DFT results

crystal  symmetry  system  method  remark  surface energy [J/m²]
Mg4Au5Al  P4/mmm  (101) surface, 12.7 Å film  MACE-MPA-0 (machine-learned potential)  -  0.9
Ti2V2Mn  I4/mmm  (110) surface, 4.3 Å film  PET-OMat-S (machine-learned potential)  -  2.1
SrSn2Te3  Pmc21  (110) surface, 12.1 Å film  MACE-MPA-0 (machine-learned potential)  -  0.2
hexagonal CuBa2LiP2  P-6m2, No. 187  (11-20)-oriented surface, 6.4 Å film  HSE  -  0.8
trigonal PtIr2  P-3m1, No. 164  (0001)-oriented surface, 6.7 Å film  r²SCAN  -  2.8
tetragonal SnBa4F10  I4/m, No. 87  (101)-oriented surface, 10.3 Å film  vdW-DF-cx  doubtful: it includes the strain energy of another functional's geometry  0.9
GaTi2C MAX phase  P6_3/mmc, No. 194  (11-20)-oriented surface, 7.6 Å film  PET-MAD-S 1.6 (machine-learned potential)  -  2.5
orthorhombic TaZrN3  Pnma, No. 62  (100)-oriented surface, 5.7 Å film  HSE  -  1.1
La5YAg4  P4/mmm  (110) surface, 10.6 Å film  GGA-PBEsol  -  0.9
tetragonal LaMg8  I4/mmm, No. 139  (110)-oriented surface, 6.8 Å film  LDA  doubtful: it includes the strain energy of another functional's geometry  0.8
CsKNa2Te2  P-3m1  (10-10) surface, 4.6 Å film  PET-OMat-S (machine-learned potential)  -  0.4
hexagonal Au5Y3  P-62m, No. 189  (10-10)-oriented surface, 18.9 Å film  N12  doubtful: it includes the strain energy of another functional's geometry  1.3
NiAu4Sn10  R-3m  (10-11) surface, 7.9 Å film  r²SCAN  -  0.5
orthorhombic Ga2MoTi3  Cmmm, No. 65  (100)-oriented surface, 8.5 Å film  GGA-PBEsol  -  2.3
monoclinic TbHO2  -  (010)-oriented surface, 7.3 Å film  PBEsol+SOC  -  1.0
tetragonal ZnIrMg  I4mm, No. 107  (110)-oriented surface, 8.9 Å film  r²SCAN  -  1.6